First-principles data

Task: estimate the binary-encounter-Bethe (BEB) theory on Hartree-Fock orbitals with an ωB97M-V threshold result for gaseous Al(tBu)3 (name: tris(tert-butyl)aluminium) (remark: not checked against measurements).
Answer: total electron ionization cross section at 10 eV 0.788 Å², total electron ionization cross section at 12 eV 1.65 Å², total electron ionization cross section at 15 eV 4.60 Å², total electron ionization cross section at 20 eV 12.4 Å², total electron ionization cross section at 30 eV 24.1 Å² and total electron ionization cross section at 50 eV 33.7 Å²

Q: What does binary-encounter-Bethe (BEB) theory on Hartree-Fock orbitals with an ωB97M-V threshold give for gaseous BH3(PMe3) (name: trihydrido(trimethylphosphine)boron) (remark: not checked against measurements)?
A: The total electron ionization cross section at 10 eV is 0.00438 Å², the total electron ionization cross section at 12 eV is 0.528 Å², the total electron ionization cross section at 15 eV is 1.95 Å², the total electron ionization cross section at 20 eV is 5.29 Å², the total electron ionization cross section at 30 eV is 10.4 Å² and the total electron ionization cross section at 50 eV is 14.3 Å².

Q: What does binary-encounter-Bethe (BEB) theory on Hartree-Fock orbitals with an ωB97M-V threshold give for gaseous GeCl2(py) (name: dichloro(pyridine)germanium) (remark: not checked against measurements)?
A: The total electron ionization cross section at 10 eV is 0.293 Å², the total electron ionization cross section at 12 eV is 1.16 Å², the total electron ionization cross section at 15 eV is 3.88 Å², the total electron ionization cross section at 20 eV is 8.44 Å², the total electron ionization cross section at 30 eV is 15.0 Å² and the total electron ionization cross section at 50 eV is 20.4 Å².

Q: What does binary-encounter-Bethe (BEB) theory on Hartree-Fock orbitals with an ωB97M-V threshold give for gaseous NiI2 (name: nickel diiodide) (remark: not checked against measurements; Hartree-Fock's electronic state may differ from DFT's)?
A: The total electron ionization cross section at 10 eV is 0.120 Å², the total electron ionization cross section at 12 eV is 1.37 Å², the total electron ionization cross section at 15 eV is 4.04 Å², the total electron ionization cross section at 20 eV is 7.35 Å², the total electron ionization cross section at 30 eV is 10.9 Å² and the total electron ionization cross section at 50 eV is 13.0 Å².

Q: What does binary-encounter-Bethe (BEB) theory on Hartree-Fock orbitals with an ωB97M-V threshold give for gaseous GaH(OMe) (name: hydrido(methoxo)gallium) (remark: not checked against measurements)?
A: The total electron ionization cross section at 10 eV is 0.241 Å², the total electron ionization cross section at 12 eV is 0.517 Å², the total electron ionization cross section at 15 eV is 1.30 Å², the total electron ionization cross section at 20 eV is 2.87 Å², the total electron ionization cross section at 30 eV is 5.20 Å² and the total electron ionization cross section at 50 eV is 7.22 Å².

Task: estimate the binary-encounter-Bethe (BEB) theory on Hartree-Fock orbitals with an ωB97M-V threshold result for gaseous GeCl2(OtBu) (name: (tert-butoxo)dichlorogermanium) (remark: not checked against measurements).
Answer: total electron ionization cross section at 10 eV 0.108 Å², total electron ionization cross section at 12 eV 0.305 Å², total electron ionization cross section at 15 eV 1.79 Å², total electron ionization cross section at 20 eV 6.27 Å², total electron ionization cross section at 30 eV 13.0 Å² and total electron ionization cross section at 50 eV 18.8 Å²

Q: What does binary-encounter-Bethe (BEB) theory on Hartree-Fock orbitals with an ωB97M-V threshold give for gaseous SFCl (name: chlorofluorosulfur) (remark: not checked against measurements)?
A: The total electron ionization cross section at 10 eV is 0.0229 Å², the total electron ionization cross section at 12 eV is 0.322 Å², the total electron ionization cross section at 15 eV is 0.867 Å², the total electron ionization cross section at 20 eV is 2.26 Å², the total electron ionization cross section at 30 eV is 4.47 Å² and the total electron ionization cross section at 50 eV is 6.44 Å².

Q: What does binary-encounter-Bethe (BEB) theory on Hartree-Fock orbitals with an ωB97M-V threshold give for gaseous SnMeBr (name: bromo(methyl)tin) (remark: not checked against measurements)?
A: The total electron ionization cross section at 10 eV is 0.344 Å², the total electron ionization cross section at 12 eV is 1.21 Å², the total electron ionization cross section at 15 eV is 3.04 Å², the total electron ionization cross section at 20 eV is 6.00 Å², the total electron ionization cross section at 30 eV is 9.39 Å² and the total electron ionization cross section at 50 eV is 11.5 Å².